| crystal | space group | functional | bandgap (r2SCAN, SOC included) [eV] |
|---|---|---|---|
| K3O(NO2) | I4cm | r2SCAN with spin–orbit coupling | 0.32 |
| Ag2PbCl4 | C2/m | r2SCAN with spin–orbit coupling | 2.82 |